Simulation summary

rev-vdW-DF2 gives Sc3InAlN5 (R3m) (at 6 GPa) a theoretical band gap of 0.86 eV.